LDA gives HfZrN2 in Pm (remark: doubtful: it includes the strain energy of another functional's geometry) a formation energy of -2.18 eV/atom.
SevenNet-l3i5 (machine-learned potential) gives Hf$_{3}$O$_{14}$Y$_{4}$Zr in R$\bar{3}$m a formation energy of -3.52 eV/atom.
PET-OMat-S (machine-learned potential) gives Al$_{3}$InN$_{6}$Sc$_{2}$ in P31m a formation energy of -1.19 eV/atom.
MACE-MPA-0+D3(BJ) (machine-learned potential) predicts that WSeTe in R3m has a formation energy of -0.33 eV/atom.